Calculated properties

formula & space group & case & functional & remark & result \\
\hline
InGaZnO$_4$ & P2/m, No. 10 & Si atom occupying a Ga lattice site next to a N atom occupying an O lattice site (SiGa–NO), q = 0 defect on the O lattice site having 2 Ga at d = 1.90 Å and 2 Zn at d = 1.99–2.34 Å, Ga/Zn row-ordered model & r2SCAN & such values missed their lab check, which had only other elements & initial-state Ga 2p BE shift vs. pristine bulk (one atom, 2.5 Å from defect center) -0.19 eV; initial-state Zn 2p BE shift vs. pristine bulk (one atom, 2.5 Å from defect center) -0.05 eV; initial-state Zn 2p BE shift vs. pristine bulk (one atom, 2.6 Å from defect center) -0.42 eV; initial-state Zn 2p BE shift vs. pristine bulk (one atom, 3.4 Å from defect center) 0.17 eV; initial-state Ga 2p BE shift vs. pristine bulk (one atom, 4.0 Å from defect center) 0.28 eV \\
zincblende GaAs & - & vacant As site next to a N atom occupying an As lattice site (VAs–NAs), charge state +1 & r2SCAN & such values missed their lab check, which had only other elements; one k-point can split like atoms by about 0.3 eV & initial-state Ga 2p BE shift vs. pristine bulk (one atom, 1.6 Å from defect center) 1.19 eV; initial-state Ga 2p BE shift vs. pristine bulk (one atom, 2.8 Å from defect center) 0.66 eV; initial-state Ga 2p BE shift vs. pristine bulk (one atom, 2.9 Å from defect center) 0.76 eV; initial-state Ga 2p BE shift vs. pristine bulk (one atom, 3.0 Å from defect center) 0.58 eV; initial-state Ga 2p BE shift vs. pristine bulk (one atom, 3.5 Å from defect center) 0.81 eV; initial-state Ga 2p BE shift vs. pristine bulk (one atom, 3.9 Å from defect center) 0.57 eV \\
wurtzite GaN & P63mc & vacancy of Ga, charge -3 & r2SCAN & such values missed their lab check, which had only other elements & initial-state Ga 2p core-level binding-energy shift relative to the perfect crystal, averaged over 12 atoms 3.1 Å from the defect center -1.41 eV \\
β-Ga$_2$O$_3$ & - & vacant O site next to a N atom occupying an O lattice site (VO–NO), -1 charge state, on two oxygen sites, the first with 3 gallium neighbors at 1.84–1.94 Å, the second with 4 at 1.87–2.07 Å & r2SCAN & such values missed their lab check, which had only other elements & initial-state Ga 2p BE shift vs. pristine bulk (one atom, 1.4 Å from defect center) -0.20 eV; initial-state Ga 2p BE shift vs. pristine bulk (one atom, 2.2 Å from defect center) -0.25 eV; initial-state Ga 2p BE shift vs. pristine bulk (one atom, 2.3 Å from defect center) -0.63 eV; initial-state Ga 2p BE shift vs. pristine bulk (one atom, 2.5 Å from defect center) -0.61 eV; initial-state Ga 2p BE shift vs. pristine bulk (one atom, 2.9 Å from defect center) -0.21 eV; initial-state Ga 2p BE shift vs. pristine bulk (one atom, 3.2 Å from defect center) -0.49 eV \\